Simulation summary

orthorhombic NaAuSb (sodium gold antimonide) in Pnma, No. 62
functional: r²SCAN
volume per atom: 24 Å^3/atom

monoclinic PtPoI₈ in C2, No. 5
functional: HSE
calculated E_gap: 1.5 eV